Task: estimate the ωB97X-D3(BJ) result for the ligand redistribution RuOF4(g) + GeH4(g) → RuH(O)F3(g) + GeH3F(g) (remark: a species has a lower, rearranged form).
Answer: r(Ru–H) for the bond formed in the first product 1.56 Å, Ru–H Mayer bond order in the first product (new bond) 0.89 and Hirshfeld partial charge on the Ru atom of the first product 0.88 e

Task: estimate the ωB97X-D3(BJ) result for the ligand redistribution RuHF4(g) + BH3(g) → RuH2F3(g) + BH2F(g) (remark: a species has a lower, rearranged form; a species is a high-lying doublet, not what would really form).
Answer: r(Ru–H) for the bond formed in the first product 1.53 Å, Ru–H Mayer bond order in the first product (new bond) 0.94 and Hirshfeld partial charge on the Ru atom of the first product 0.71 e

Q: What does ωB97X-D3(BJ) give for the gas-phase abstraction pathway from RuH2(PF3)4 + Cl to RuH(PF3)4 + HCl?
A: The Ru–H interatomic distance for the bond that reacts in the first reactant is 1.63 Å, the Mayer bond order of the reacting Ru-H bond in the first reactant is 0.80 and the Hirshfeld partial charge on the Ru atom of the first reactant is -0.03 e.